Crystal; Symmetry; Functional; Remark; Highest optical phonon frequency at Γ [1/cm]
hexagonal Ni5Si; P-62m, no. 189; GGA-PBEsol; without LO-TO splitting; 336
tetragonal V5CoPt4; P4/mmm, no. 123; GGA-PBEsol; without LO-TO splitting; 313
rhombohedral Au3In3Sn; R-3, no. 148; PET-OMat-S (machine-learned potential); without LO-TO splitting; 136
W2MoSiC4; P3m1; SevenNet-l3i5 (machine-learned potential); without LO-TO splitting; 872